DFT results

1. Sr2TiTaO6 (space group Fm-3m), neutral Sr-on-Ti antisite, 40-atom cell, from the pure elements: DFT-r2SCAN (remark: doubtful) formation enthalpy 5.01 eV
2. Mg2Cd6S3Se5 (space group Cm), neutral Cd vacancy (site 3 of 6), 32-atom cell, from the pure elements: DFT-PBEsol formation enthalpy 3.63 eV
3. Au₄In (space group No. 12), neutral interstitial Kr, 30-atom cell, In-rich growth conditions: SevenNet-l3i5 (machine-learned potential) formation enthalpy 5.22 eV
4. AgSb₅Sn₄ (space group No. 139), neutral antisite Ag on the Sn sublattice (site 1 of 2), vs. pure elements, 50 atoms/cell: DFT-r2SCAN (remark: doubtful: the cells may differ in a second way, such as a distortion that only some of them made, so their differences needn't come from the stated change) formation enthalpy 0.25 eV
5. Hf₃S₅Se₅Sn₂ (space group No. 156), neutral Se vacancy (site 3 of 5), vs. pure elements, 45 atoms/cell: SevenNet-l3i5 (machine-learned potential) (remark: doubtful: it includes the strain energy of another functional's geometry) formation enthalpy 2.60 eV
6. Ba₂Bi₂Cd (space group No. 36), neutral Ba vacancy (7-fold site), vs. pure elements, 30 atoms/cell: vdW-DF3-opt2 (remark: doubtful: it includes the strain energy of another functional's geometry) formation enthalpy 3.71 eV
7. AuPd₄Sc₅ (space group No. 123), neutral Sc vacancy (site 2 of 3), vs. pure elements, 40 atoms/cell: r2SCAN+SOC (remark: doubtful: it includes the strain energy of another functional's geometry) formation enthalpy 2.47 eV
8. S₈Sn₂TiV (space group No. 12), neutral interstitial Sn, vs. pure elements, 24 atoms/cell: DFT (LDA) (remark: doubtful: it includes the strain energy of another functional's geometry) formation enthalpy -1.22 eV
9. Al₅Fe (space group No. 140), neutral Al vacancy (2-fold site), 24-atom cell, Al-rich growth conditions: PET-OMat-S (machine-learned potential) formation enthalpy 2.09 eV
10. VCrIr6 (space group P-6m2), neutral Ir vacancy (site 1 of 2), 24-atom cell, from the pure elements: DFT-PBEsol formation enthalpy 2.95 eV
11. TaNb5P6 (space group C2), neutral H interstitial, 36-atom cell, from the pure elements: DFT-r2SCAN formation enthalpy -0.22 eV
12. NOZr₆ (space group No. 148), neutral O vacancy, vs. pure elements, 32 atoms/cell: DFT-HSE06 (remark: doubtful: it includes the strain energy of another functional's geometry) formation enthalpy 5.89 eV
13. IrSb₂Zr₆ (space group No. 157), neutral antisite Zr on the Sb sublattice, vs. pure elements, 27 atoms/cell: DFT-r2SCAN formation enthalpy 3.19 eV
14. Hf₃Se₇TeZr (space group No. 156), neutral Se vacancy (site 5 of 7), vs. pure elements, 36 atoms/cell: mBEEF (remark: doubtful: it includes the strain energy of another functional's geometry) formation enthalpy 3.39 eV
15. C₅Ta₂Ti₂W (space group No. 160), neutral antisite Ti on the W sublattice, vs. pure elements, 40 atoms/cell: PET-MAD-S 1.6 (machine-learned potential) formation enthalpy -2.87 eV
16. La₂Pd₅Zn₂ (space group No. 123), neutral interstitial Zn, vs. pure elements, 36 atoms/cell: SevenNet-l3i5 (machine-learned potential) formation enthalpy 0.74 eV
17. Al₄PdPt₃Sr₂ (space group No. 115), neutral antisite Al on the Pt sublattice (4-fold site), vs. pure elements, 30 atoms/cell: DFT-HSE06 (remark: doubtful: it includes the strain energy of another functional's geometry) formation enthalpy 2.18 eV
18. YPd9In2 (space group P4/mmm), neutral In vacancy, 24-atom cell, from the pure elements: vdW-DF2 (remark: doubtful: it includes the strain energy of another functional's geometry) formation enthalpy 1.30 eV
19. O3-NaS₂Ti, neutral interstitial Na, vs. pure elements, 28 atoms/cell: DFT-PBEsol formation enthalpy 1.88 eV
20. WMoSe3Te (space group Pmm2), neutral W vacancy (next to 4 Se and 2 Te), 24-atom cell, from the pure elements: r2SCAN+rVV10 formation enthalpy 3.83 eV
21. Hf2RuZn (space group P4/mmm), neutral Hf vacancy, 32-atom cell, from the pure elements: r2SCAN+SOC formation enthalpy 2.68 eV
22. C₂SbSiTi₄ (space group No. 187), neutral C vacancy, vs. pure elements, 32 atoms/cell: r2SCAN+SOC formation enthalpy 3.08 eV
23. Ga₅InMg₆ (space group No. 12), neutral Mg vacancy (next to 6 Ga, 2 In and 4 Mg), vs. pure elements, 24 atoms/cell: DFT-r2SCAN formation enthalpy 0.60 eV
24. Hf2AlN MAX phase (space group P63/mmc), neutral N vacancy, 32-atom cell, from the pure elements: r2SCAN+SOC (remark: doubtful: it includes the strain energy of another functional's geometry) formation enthalpy 4.63 eV
25. Ag₃Pt₂ (space group No. 10), neutral Pt vacancy (next to 10 Ag and 2 Pt), 40-atom cell, Ag-rich growth conditions: DFT-r2SCAN formation enthalpy 0.91 eV
26. Nb₃Ta₄W (space group No. 123), neutral antisite Nb on the Ta sublattice (14-fold site), vs. pure elements, 32 atoms/cell: DFT-r2SCAN formation enthalpy 0.04 eV
27. In₅Te₈Zn (space group No. 5), neutral interstitial F, vs. pure elements, 28 atoms/cell: DFT-r2SCAN formation enthalpy -4.11 eV
28. Cd2In2O5 (space group R3m), neutral O vacancy (site 4 of 5), 36-atom cell, from the pure elements: r2SCAN+D4 formation enthalpy 2.87 eV
29. In2PBi (space group I-42d), neutral In vacancy, 32-atom cell, from the pure elements: BEEF-vdW (remark: doubtful: it includes the strain energy of another functional's geometry) formation enthalpy 1.56 eV
30. CdMg₃O₈Sn₂ (space group No. 44), neutral antisite Cd on the Mg sublattice (6-fold site), vs. pure elements, 28 atoms/cell: DFT-r2SCAN formation enthalpy 3.91 eV
31. Ni4AuAgIn6 (space group P2/m), neutral Ag-on-Ni antisite (site 3 of 4), 36-atom cell, from the pure elements: r2SCAN+rVV10 formation enthalpy 0.65 eV
32. Ba₃N₂NiO (space group No. 123), neutral Ba vacancy (6-fold site), vs. pure elements, 28 atoms/cell: DFT-HSE06 (remark: doubtful: it includes the strain energy of another functional's geometry) formation enthalpy 4.75 eV